{"formula": "MoRu", "sg": "P-6m2", "case": "Nb substituting for Mo, 1 in 18", "xc": "r2SCAN", "unit-cell parameter a [angstrom]": 2.757, "lattice constant c [angstrom]": 4.433, "doped-site bond distance d_avg, averaged over the 12 nearest neighbours [angstrom]": 2.770, "per-atom volume change ΔV/V0 [%]": 0.427}
{"formula": "PtNiSi2", "sg": "Pmn21", "case": "(100) surface, 7.0 Å film", "xc": "PBEsol", "work function [eV]": 4.92}
{"formula": "NiCoVSi₃", "sg": "R3m", "case": "neutral antisite Si on the Co sublattice (next to 7 Si and 1 V), supercell of 36 atoms", "xc": "LDA", "density of states within about 0.4 eV of the Fermi energy [states/eV per atom]": 0.526}
{"formula": "GaInSSe", "sg": "R3m", "case": "two-dimensional crystal, thickness of 3 layers", "xc": "SevenNet-0+D3(BJ) (machine-learned potential)", "cleavage energy [J m⁻²]": 0.30}
{"formula": "Ga3Al3Sb3BiAs2", "sg": "Cm", "xc": "LDA", "remark": "doubtful: the gap is so narrow that the bands may be crossed or inverted", "theoretical bandgap energy [eV]": 0.07}
{"formula": "FeSi-type ruthenium monosilicide", "sg": "P2₁3", "case": "neutral Si monovacancy, supercell size: 32 atoms, chemical potential limit: Si-rich", "xc": "revTPSS", "remark": "doubtful: it includes the strain energy of another functional's geometry", "formation energy [eV]": 3.55}
{"formula": "(112̄0)-oriented CeAg₂As₂ surface", "sg": "P3̄m1", "case": "film 6.5 angstroms in thickness", "xc": "PBE", "CBM depth below vacuum [eV]": 4.08}
{"formula": "TiTaGe2Si2", "sg": "F222", "case": "(110) surface, 4.2 Å film", "xc": "PBEsol", "average nearest-neighbour interatomic distance [angstrom]": 2.558, "slab thickness between the outermost nuclei [angstrom]": 3.005, "shortest interatomic distance d_min [angstrom]": 2.513}
{"formula": "CuAgCs₂O₂", "sg": "C2/m", "xc": "MACE-MPA-0 (machine-learned potential)", "lowest zone-centre optic mode frequency (negative when imaginary) [1/cm]": 32.70}
{"formula": "(101̄1)-oriented hexagonal close-packed cadmium surface", "case": "film 11.9 angstroms in thickness", "experimental value": "Cd (P63/mmc): work function = 4.1 eV (value at 0 K)", "xc": "LDA", "remark": "doubtful: the cells may differ in a second way, such as a distortion that only some of them made, so their differences needn't come from the stated change", "work function [eV]": 4.19}
{"formula": "SnTi₃S₈", "sg": "P3̄m1", "case": "neutral antisite Sn on the S sublattice (next to 3 Ti), supercell of 36 atoms", "xc": "PBE+D3(BJ)", "remark": "doubtful", "density of states within about 0.4 eV of the Fermi energy [states/eV per atom]": 0.378}
{"formula": "TiAl", "sg": "P4/nmm", "case": "(100) surface, 9.8 Å film", "xc": "EAM (force field)", "E_surf [J m⁻²]": 1.37}
{"formula": "GaInPAs", "sg": "P1", "xc": "RPBE+D3", "theoretical energy separation between the highest filled and lowest empty states [eV]": 0.041}
{"formula": "In5As3Sb2", "sg": "Cm", "xc": "PET-MAD-S 1.6 (machine-learned potential)", "θD from the mean sound velocity [K]": 214.8}
{"formula": "Sn₂GeSi", "sg": "P4̄m2", "case": "neutral antisite Si on the Ge sublattice, 32 atoms per supercell, pure elements as reference", "xc": "LDA", "remark": "doubtful: it includes the strain energy of another functional's geometry", "formation energy [eV]": 0.25}
{"formula": "bcc indium", "case": "Cd substitutional, 1 out of 32", "xc": "PBEsol", "remark": "doubtful", "energy of substitution [eV]": 0.01}